Computed values

crystal	case	theory	remark	result
clean TiN(100)	Si atom (in H9NSi3; bonded to 4 H and N, and to N of the surface) of reacted trisilylamine (rearranged), coverage 0.86 per nm²	RPBE ΔSCF on r2SCAN+rVV10 geometries	not checked against measurements; other products may be lower	core-level Si 2p3/2 binding-energy shift (relative to Si bonded to 3 H and N in gaseous SiH3(NSi2H6), after adding the adsorbate-free surface's work function) -3.09 eV
uncovered (0001) face of ruthenium	Si atom (in C3H9Si; bonded to 3 C, and to Ru of the surface) of the adsorbed product of the step SiMe3(NMe2) → SiMe3* + NMe2*, coverage 0.99 per nm²	r2SCAN ΔSCF on r2SCAN+rVV10 geometries	not checked against measurements; the product may have lower forms	core-level Si 2p3/2 binding-energy shift (relative to Si bonded to N and 3 C in gaseous SiMe3(NMe2), after adding the adsorbate-free surface's work function) -1.77 eV; initial-state part of the Si 2p3/2 shift (relative to Si bonded to N and 3 C in gaseous SiMe3(NMe2), after adding the adsorbate-free surface's work function) 0.90 eV; final-state (screening) part of the Si 2p3/2 shift (relative to Si bonded to N and 3 C in gaseous SiMe3(NMe2), after adding the adsorbate-free surface's work function) -2.67 eV
pristine C54 TiSi₂(001)	Si atom (bonded to 3 C and Cl) of intact adsorbed SiMe3Cl, coverage 0.64 per nm²	RPBE ΔSCF on r2SCAN+rVV10 geometries	not checked against measurements; the thin slab distorts; the surface is metastable, as it has a lower form; at best metastable, as a reacted form is lower	core-level Si 2p3/2 binding-energy shift (relative to Si bonded to 3 C and Cl in gaseous SiMe3Cl, after adding the adsorbate-free surface's work function) -1.15 eV
GaAs(110), with one OH on each top Ga and one H on each top As	Si atom (in C3H9Si; bonded to 3 C, and to O of the surface) of the adsorbed product of the step O-H* + SiMe3(NMe2) → O-SiMe3* + HNMe2, coverage 0.74 per nm²	PBEsol ΔSCF on r2SCAN+rVV10 geometries	not checked against measurements; the surface is metastable, as it has a lower form; the product may have lower forms	core-level Si 2p3/2 binding-energy shift (relative to Si bonded to N and 3 C in gaseous SiMe3(NMe2)) -0.81 eV
hydroxylated m-HfO₂(1̄11) with terminal and bridging OH coverages of 2.3 and 2.3 nm⁻²	Si atom (bonded to 3 H, and to O of the surface) of intact adsorbed SiH4, coverage 0.76 per nm²	r2SCAN ΔSCF on r2SCAN+rVV10 geometries	not checked against measurements	core-level Si 2p3/2 binding-energy shift (relative to Si bonded to 4 H in gaseous SiH4) -1.13 eV; initial-state part of the Si 2p3/2 shift (relative to Si bonded to 4 H in gaseous SiH4) 0.72 eV; final-state (screening) part of the Si 2p3/2 shift (relative to Si bonded to 4 H in gaseous SiH4) -1.85 eV
silanol-terminated SiO₂ (α-cristobalite, (101) face) with 4.9 single ≡Si–OH sites per nm²	Si atom (in C4H12NSi; bonded to 2 H and N, and to O of the surface) of the adsorbed product of the step O-H* + SiH2(NEt2)2 → O-SiH2(NEt2)* + HNEt2, coverage 0.61 per nm²	HSE06 ΔSCF on r2SCAN+rVV10 geometries	not checked against measurements; the product may have lower forms	core-level Si 2p3/2 binding-energy shift (relative to Si bonded to 2 H and 2 N in gaseous SiH2(NEt2)2) 1.31 eV
InGaZnO₄ (amorphous, 6.9 surface OH per nm²)	Si atom (in Cl5Si2; bonded to 3 Cl and Si) of the adsorbed product of the step O-H* + Si2Cl6 → O-Si(SiCl3)Cl2* + HCl (SiCl3 = trichlorosilyl), coverage 0.86 per nm²	HSE06 ΔSCF on r2SCAN+rVV10 geometries	not checked against measurements; one small patch, and a learned potential made the glass; the surface is metastable, as it has a lower form; the product may have lower forms	core-level Si 2p3/2 binding-energy shift (relative to Si bonded to 3 Cl and Si in gaseous Si2Cl6) -1.23 eV
clean α-Al₂O₃(0001) slab	Si atom (in C6H16NSi; bonded to 2 H and N, and to O of the surface) of reacted SiH3(NiPr2) (split into C6H16NSi (on Al and O) and H (on Al)), coverage 0.73 per nm²	PBEsol ΔSCF on r2SCAN+rVV10 geometries	not checked against measurements; other products may be lower	core-level Si 2p3/2 binding-energy shift (relative to Si bonded to 3 H and N in gaseous SiH3(NiPr2)) 0.57 eV
clean (1̄11)-oriented monoclinic ZrO₂ surface	Si atom (in C3H9Si; bonded to 3 C, and to O of the surface) of reacted SiMe3(NHSiMe3) (split into C3H9Si (on O) and C3H10NSi (on Zr)), coverage 0.75 per nm²	PBEsol ΔSCF on r2SCAN+rVV10 geometries	not checked against measurements; other products may be lower	core-level Si 2p3/2 binding-energy shift (relative to Si bonded to N and 3 C in gaseous SiMe3(NHSiMe3)) -0.10 eV
clean NiSi(010) (Pnma setting, b the shortest axis)	Si atom (in H7NSi3; bonded to 2 H and N, and to Ni of the surface) of reacted trisilylamine (split into H7NSi3 (on Ni and Si), H (on Si) and H (on Ni)), coverage 0.89 per nm²	PBEsol ΔSCF on r2SCAN+rVV10 geometries	not checked against measurements; the thin slab distorts; the surface is metastable, as it has a lower form; other products may be lower	core-level Si 2p3/2 binding-energy shift (relative to Si bonded to 3 H and N in gaseous SiH3(NSi2H6), after adding the adsorbate-free surface's work function) -2.01 eV
uncovered (111) face of iridium	Si atom (in H3NSi3; bonded to H and N, and to 2 Ir of the surface; one of 2 alike) of reacted trisilylamine (split into H3NSi3 (on Ir) and 6 × H (on Ir)), coverage 0.98 per nm²	PBEsol ΔSCF on r2SCAN+rVV10 geometries	not checked against measurements; other products may be lower	core-level Si 2p3/2 binding-energy shift (relative to Si bonded to 3 H and N in gaseous SiH3(NSi2H6), after adding the adsorbate-free surface's work function) -1.23 eV
uncovered (110) face of molybdenum	Si atom (bonded to 2 H, and to 3 Mo of the surface) of intact adsorbed SiH4, coverage 0.89 per nm²	PBEsol ΔSCF on r2SCAN+rVV10 geometries	not checked against measurements; partly dissociated, with a bond stretched by over 18%; at best metastable, as a reacted form is lower	core-level Si 2p3/2 binding-energy shift (relative to Si bonded to 4 H in gaseous SiH4, after adding the adsorbate-free surface's work function) -2.22 eV
clean Si(100)-p(2×2) with buckled dimers	Si atom (bonded to 3 C and Cl) of intact adsorbed SiMe3Cl, coverage 0.85 per nm²	PBEsol ΔSCF on r2SCAN+rVV10 geometries	not checked against measurements; at best metastable, as a reacted form is lower; less sure, as electrons probably drifted into a level that the hole pulls down	core-level Si 2p3/2 binding-energy shift (relative to Si bonded to 3 C and Cl in gaseous SiMe3Cl) -0.07 eV
uncovered (111) face of copper	Si atom (in H2ISi; bonded to 2 H and I, and to 3 Cu of the surface) of reacted SiH2I2 (split into H2ISi (on Cu) and I (on Cu)), coverage 1.14 per nm²	r2SCAN ΔSCF on r2SCAN+rVV10 geometries	not checked against measurements; other products may be lower	core-level Si 2p3/2 binding-energy shift (relative to Si bonded to 2 H and 2 I in gaseous SiH2I2, after adding the adsorbate-free surface's work function) -3.28 eV; initial-state part of the Si 2p3/2 shift (relative to Si bonded to 2 H and 2 I in gaseous SiH2I2, after adding the adsorbate-free surface's work function) -0.37 eV; final-state (screening) part of the Si 2p3/2 shift (relative to Si bonded to 2 H and 2 I in gaseous SiH2I2, after adding the adsorbate-free surface's work function) -2.91 eV
adsorbate-free CoSi₂(111) cut to expose an intact Si-Co-Si sandwich layer	Si atom (bonded to 2 N and 2 C) of intact adsorbed SiMe2(NMe2)2, coverage 0.91 per nm²	r2SCAN ΔSCF on r2SCAN+rVV10 geometries	not checked against measurements; the hole is probably overscreened in this small cell	core-level Si 2p3/2 binding-energy shift (relative to Si bonded to 2 N and 2 C in gaseous SiMe2(NMe2)2, after adding the adsorbate-free surface's work function) 1.76 eV; final-state (screening) part of the Si 2p3/2 shift (relative to Si bonded to 2 N and 2 C in gaseous SiMe2(NMe2)2, after adding the adsorbate-free surface's work function) -1.90 eV
clean RuAl(110)	Si atom (in ClSi; bonded to Cl, and to 2 Ru of the surface) of reacted SiH2Cl2 (split into ClSi (on Ru), 2 × H (on Ru) and Cl (on Al and Ru)), coverage 1.00 per nm²	r2SCAN ΔSCF on r2SCAN+rVV10 geometries	not checked against measurements; other products may be lower	core-level Si 2p3/2 binding-energy shift (relative to Si bonded to 2 H and 2 Cl in gaseous SiH2Cl2, after adding the adsorbate-free surface's work function) -4.35 eV; initial-state part of the Si 2p3/2 shift (relative to Si bonded to 2 H and 2 Cl in gaseous SiH2Cl2, after adding the adsorbate-free surface's work function) -0.65 eV; final-state (screening) part of the Si 2p3/2 shift (relative to Si bonded to 2 H and 2 Cl in gaseous SiH2Cl2, after adding the adsorbate-free surface's work function) -3.70 eV